Computed values

crystal; space group; theory; theoretical largest Eg near the Fermi energy [eV]; theoretical E_gap (HOMO-LUMO) [eV]
Cs2H2Hg3OI8; No. 1; PBEsol; 1.589; 1.589